Computed values

| Formula | Space group | Case | Method | Remark | Result |
|---|---|---|---|---|---|
| monoclinic hafnium oxide | P21/c, monoclinic | tungsten replacing hafnium paired with silicon replacing hafnium, defect charge +1, C1 point symmetry | HSE06 at r²SCAN's lattice | - | average distance between the defect Si atom and 3 neighboring O atoms 1.658 Å |
| W | Im-3m | randomly placed S atoms on W sites, 3.0 per 100 lattice sites, atoms at rest, averaged over directions | PBEsol + Kubo-Greenwood | spin-orbit coupling, which is left out, would probably raise it | ρ0 34.3 μΩ·cm; ρ_res/c (c = defect concentration) 11 μΩ cm per % of sites |
| Bi diffusion along the Σ5 (210)[001] symmetric tilt grain boundary in fcc Cu | - | - | RPBE | the same calculation in r2SCAN missed its lab check | activation energy for diffusion along [001] (including any defect formation energy) 1.44 eV; activation energy for diffusion along [1-20] (including any defect formation energy) 1.64 eV |
| F-terminated β-Ga2O3(010) (11.6 F/nm²) | - | ligand transfer F* + SiF3Cl → Cl* + SiF4, which hands Cl to a top Ga atom (originally bonded to 3 F and 2 O), in-plane supercell area: 1.37 nm2 | ωB97M-V//r²SCAN+rVV10 | r2SCAN+rVV10 missed its lab check on barriers; a more strongly bound state lies off this path; includes a rearrangement after desorption; the barrier may be largely the molecule's release from another site; the surface is metastable, as it has a lower form | effective activation energy Ea,eff (largest uphill climb from any state to a later one, desorption included) 0.48 eV |
| amorphous In-Ga-Zn-O (In:Ga:Zn = 3:1:1) | - | 42 In atoms, pristine, quenched model 8 | r2SCAN meta-GGA | not checked against measurements; a learned potential made the glass | initial-state In 1s XPS shift (std. dev. over atoms) 0.25 eV; most negative In 1s core-level binding-energy shift from the average (initial-state approximation) -0.63 eV; maximum ΔEB(In 1s) (initial-state, relative to the atoms' mean) 0.68 eV |
| Cl substituting for Cu at the metastable form of the coincidence interface of Al-terminated θ-CuAl2(001) with Ta-terminated WC-type TaN(0001) | - | 1 solute per 1.08 nm², 3:15 surface unit cell match, twist angle 15°, TaN strain 0.1% and -3.7% | r2SCAN meta-GGA | this method missed its lab check; an idealized interface, with no sites tried inside the TaN; the clean interface may be only metastable; may depend strongly on the coverage; the fracture surfaces are metastable; the host has moments that may be an artifact; the conductor would break within itself first | free-surface minus interface segregation energy per solute atom (Rice-Wang, negative = embrittling), with the solute on the CuAl2 fracture surface -3.46 eV; solute-induced change in the work of separation per unit area, with the solute left on the CuAl2 fracture surface -0.51 J m-2 |
| reaction MoCp2Cl2* + Zn* → MoCp2Cl* + ZnCl* on Mo(110) | - | - | RPBE//rev-vdW-DF2 | the barrier may be far too high, as the path may not begin at the reactant's lowest pose; DFT didn't follow the whole path | activation energy relative to the separately adsorbed reactants 1.25 eV |
| reaction Ru(acac)2(CO)2(g) + 2 Al(CH3)3(g) → Ru(s) + 2 Al(acac)(CH3)2(g) + CH3CCH(g) + HCHO(g) + 1/2 O2(g) | - | acac: acetylacetonate | ωB97M-V with measured sublimation enthalpies | this method missed its lab check | ΔHr at 298 K -0.14 eV |
| low quartz (silica) | - | lithium interstitial defect paired with nitrogen replacing oxygen, charge -1, spin 1/2, about C1 symmetry, nucleus: N with 2 Si at 1.62 to 1.63 Å and 1 Li at 1.89 Å, part of the defect, 4.43 Å from the atom with the most spin | HSE06 hybrid DFT | this charge is never the stable one | principal component of A(¹⁴N) with the smallest absolute value 0.78 MHz; ¹⁴N HFC principal value Aii (second largest in magnitude) 0.80 MHz; ¹⁴N HFC tensor principal value of greatest magnitude 1.05 MHz; core-polarization contribution to the ¹⁴N isotropic hyperfine coupling constant -0.03 MHz |
| adsorbed Ni atom on an isolated single layer of 2D arsenic in the buckled honeycomb phase | - | - | r²SCAN+rVV10 | not checked against measurements | neutral defect formation energy referenced to fcc Ni 1.41 eV |
| the gas-phase reaction Ru(Me-amd)3 → Ru(Me-amd)2 + Me-amd | - | Me-amd: N,N'-dimethylacetamidinato | a collision-limit estimate on ωB97M(2)//PBE0-D3(BJ) | not checked against measurements | log₁₀ of the upper-bound high-pressure-limit rate coefficient in s⁻¹ at 200 °C -11.3; log₁₀ of the upper-bound high-pressure-limit rate coefficient in s⁻¹ at 300 °C -5.6; log₁₀ of the upper-bound high-pressure-limit rate coefficient in s⁻¹ at 400 °C -1.5 |
| AlH2 adsorbate on D0₂₃-type ZrAl3(110), Al termination | - | - | r²SCAN+rVV10//rev-vdW-DF2 | the same calculation in rev-vdW-DF2 missed its lab check | energy of formation from Al(s) and H2(g) -0.38 eV |
| amorphous In-Ga-Zn-O (In:Ga:Zn = 2:3:1) | - | O vacancy holding one H (charge 0; as H on metal; the missing O was bonded to 3 In; nearest metals In at 2.0 Å, In at 2.1 Å, Ga at 2.4 Å, In at 2.6 Å and Ga at 3.1 Å) | LAK on r²SCAN geometries | not checked against measurements; a learned potential made the glass; it may ionize in a larger cell; this form is never the stable one in HSE06 | root-mean-square width of the entire electron spin resonance spectrum arising from indium, gallium and hydrogen hyperfine interactions 122.9 mT; overall ESR hyperfine broadening from In, Ga and H nuclei (standard deviation σ, single dominant nucleus excluded) 29.0 mT; normalized participation ratio of the spin density (~170-atom cell) 0.032 |
| 4H-silicon carbide | - | vanadium replacing silicon paired with arsenic replacing silicon, 4H polytype, charge 0, spin 1, on the hexagonal site of Si and the quasi-cubic site of Si, about Cs symmetry, nucleus: Si with 4 C at 1.85 to 1.91 Å, 3.01 Å from the atom with the most spin | DD-PBE0 on HSE06 geometries | the isotropic part lacks core polarization | isotropic HFCC of ²⁹Si -19.6 MHz; A_dip(²⁹Si) (A∥ = A_iso + 2A_dip) -0.98 MHz |
| the aqueous cleavage of the Si-H bond of SiH(SiH3)(OH)-H (a cluster model of silicon) by HF2⁻ | - | 3 further explicit waters, etchant at 1 mol/L, associative path | LC-ωPBE-D3(BJ)/SMD//B3LYP-D4 | this method missed its lab check; the change with temperature is unreliable | decadic logarithm of the Eyring–Polanyi rate per bond in s⁻¹ at 80 °C with etchant at 1 mol dm⁻³ 2.3 |
| water attack on cluster-modeled SiGe (SiH2(GeH3)-GeH3) with Si-Ge bond rupture in aqueous solution | - | pure water, 6 explicit water molecules added, via the associative pathway | PBE0-D3(BJ)/SMD//B3LYP-D4 | this method missed its lab check; the change with temperature is unreliable; ωB97M-V's barriers for Ge and SiGe are far above those from measured etch rates | log10 of the Eyring rate constant per bond (s⁻¹) in pure water at 80 °C -3.4; log10 of the Eyring rate constant per bond (s⁻¹) in pure water at 160 °C -2.1 |
| hydroxylated α-Al2O3(0001), with 15.3 bridging OH per nm² | - | band of the O-H stretch of weakly hydrogen-bonded OH bonded to two Al (the lower in wavenumber of 2 such; one mode per cell) at the reacting site before the step O-SiMe3* + Al2Me6 → O-Al2Me5* + SiMe4 (earlier: SiMe3(NMe2) binds at O-H and loses NMe2 as HNMe2), 1.4 nm² cell | DFT (PBEsol) | not checked against measurements | infrared band strength per cell for out-of-plane polarisation 49 km/mol |
| P-doped β-Ga2O3 (C2/m, 1.67% of Ga sites substituted, 6.3×10²⁰ cm⁻³) | - | ordered array of neutral impurities, 4 nearest-neighbor O, pure host's r2SCAN lattice, local symmetry Cs, spin-orbit coupling neglected | r2SCAN meta-GGA | not checked against measurements | band velocity renormalization v/v_undoped at the Fermi surface (corrected for Brillouin-zone folding) 0.99; retained spectral weight (unfolded band, Fermi surface) 98 %; fraction of the band's weight on phosphorus at the Fermi surface 0.4 %; projection of the pristine host band onto the atom the dopant replaces, at the Fermi surface 0.8 % |
| nitrided SiO2 on the (0001) and (000-1) faces of 4H-SiC | - | C atom (bonded to 1 O at 1.42 Å and 3 Si at 1.89 to 1.95 Å; 3.2 Å from the defect's centre; 0.8 Å into the 4H-SiC from the interface at the C face (000-1) of 4H-SiC) at interstitial H (charge +1; 0.2 Å into the amorphous SiO2 from the interface at the C face (000-1) of 4H-SiC) in a stack | r²SCAN ΔSCF on HSE06 geometries | atoms' shifts narrowly missed their lab check; one small model of the interface | C 1s core-level shift (CLS) referenced to the same atom in the defect-free cell 0.57 eV |
| periclase (magnesium oxide) | - | carbon replacing oxygen, net spin moment: 3 μB for charge +1, 2 μB for charge 0 | HSE06 hybrid DFT | from an extrapolated curve; such barriers missed their lab check, and real ones can be far lower | classical electron capture barrier at charge +1 from the configuration coordinate diagram 1.72 eV |
| AlCl(ads) on NiAl(100) with Al termination | - | - | rev-vdW-DF2 | - | shortest bond from adsorbate Al to surface Al 2.67 Å; d_Al–Cl of the adsorbed species 2.13 Å |
| I-substituted 2H-MoTe2 (P63/mmc, 1% of Te replaced, N_I = 2.6×10²⁰ cm⁻³) | - | bulk layered structure, periodically repeated neutral impurities, r2SCAN+rVV10 lattice of the pure host, spin-orbit coupling not included | TASK on r²SCAN+rVV10 geometries | the same calculation in HSE06 missed its lab check | calculated carrier-induced bandgap shift at matched electron density (undoped host, uniform neutralising background) -0.003 eV |
| zinc blende ZnS | - | hydrogen interstitial defect paired with aluminum replacing zinc, q = 0, C3v | RPBE at r²SCAN's lattice | - | d(Al–H) at the defect (64-atom host supercell, 1 k-point) 1.646 Å |
| Si2H6(ads) → SiH3SiH2(ads) + H(ads) on acac-precovered (2.6 nm⁻²) Co/Si-terminated CoSi(100) | - | 1.56 nm² cell, acac: acetylacetonate | rev-vdW-DF2 | not checked against measurements; the surface itself rearranges; the layer rearranges into a higher form than its reference, and a lower one may exist; it may split as it lands | reaction energy with each species adsorbed separately -0.42 eV |
| clean (111) facet of bixbyite-structured In2O3 | - | Cl atom (bonded to O of the surface) of reacted Cl2 (split into Cl (on O) and Cl (on In)), coverage 0.56 × 10¹⁴ cm⁻² | HSE06 ΔSCF on r²SCAN+rVV10 geometries | its lab check passed, but had no case like this; other products may be lower; less sure, as electrons probably drifted into a level that the hole pulls down | EB(Cl 2p3/2) (adsorbate-free surface E_vac = 0, calibrated to one experimental line) 205.63 eV |
| β-Si3N4(0001) with 6.0 NH2 and 6.0 NH per nm² | - | reaction N-Zr(NMe2)3* + NH3 + NH3 → N-Zr(NH2)(NMe2)2* + HNMe2 + NH3 (co-reactant's ligand exchange; following N-H* + Zr(NMe2)4 → N-Zr(NMe2)3* + HNMe2; the grafted Zr is bonded to one NH and one NH2 of the surface), 1.50 nm² cell | RPBE//r²SCAN+rVV10 | not checked against measurements | energy of reaction ΔEr (reactants and products both separated) -0.49 eV; ΔE_rxn (separated reactants → separated products, best site found) -0.39 eV; reaction energy from isolated reactants to adsorbed products (before desorption) 0.08 eV; combined desorption energy of both gaseous products -0.57 eV |
| bare Pt(111) | - | etch step CF4(g) → CF3 (on 1 Pt) + F (on 1 Pt) (CF4 breaking its C-F bond), 1.07 nm² cell | transition-state theory on r²SCAN+rVV10 | not checked against measurements; its electronic state is in doubt | log10(rate/s⁻¹) per free site, from the gas at 1 Torr and 25 °C -34.8; log10(rate/s⁻¹) per free site, from the gas at 1 Torr and 250 °C -18.0; log10(rate/s⁻¹) per free site, from the gas at 1 Torr and 600 °C -8.8; log10 k_ads→TS (s⁻¹) at 25 °C, adsorbed state as reactant -28.9; log10 k_ads→TS (s⁻¹) at 250 °C, adsorbed state as reactant -10.7; log10 k_ads→TS (s⁻¹) at 600 °C, adsorbed state as reactant -0.9 |
| cluster of 3 Nb atoms on the bare GaN(10-10) surface | - | lowest-energy structure found, unreacted with the surface | r²SCAN+rVV10 | this method missed its lab check; the flat form isn't level | E_f/atom, referenced to the bulk metal 1.66 eV; E_bind per atom, free-atom reference (positive = stable) 5.10 eV |
| h-boron nitride | P63/mmc, hexagonal | beryllium replacing boron paired with a boron-on-nitrogen antisite, at the measured lattice, charge 0, spin 1/2, about Cs symmetry, nucleus: N with 3 B at 1.41 to 1.46 Å, 2.66 Å from the atom with the most spin, mean of 2 alike | PBEsol on HSE06 geometries | - | ¹⁴N isotropic hyperfine coupling constant 0.14 MHz; ¹⁴N anisotropic hyperfine constant b (A∥ = a + 2b) 1.75 MHz; integrated spin magnetization in the atom's Voronoi volume 0.033 electrons |
| La replacing Si near the interface of a SiO2 overlayer on Si3N4 | - | d = 1.8 Å from interface 2 into a-SiO2, first shell 1 N / 3 O | TASK | one site in one model; shallow levels aren't counted | stable charge state q for any EF in the a-Si3N4 gap -1 e |
| cubic Y2O3 | Ia-3 | vanadium (V, which isn't a vacancy) on Y's site, on the Y site with 6 O neighbours at a mean 2.28 Å, net spin 2 μB at charge 0 and 3 μB at charge -1 | DD-r²SCAN | such values missed their lab check | 0 K emission peak width (FWHM) for capture of a CBM electron by the 0 charge state 0.65 eV |
| gaseous Si(OMe)3(Me-amd) | - | name: (N,N'-dimethylacetamidinato)trimethoxysilane | ωB97M-V//ωB97X-D3(BJ) | - | energy change of the cation on relaxation from the neutral geometry -0.47 eV |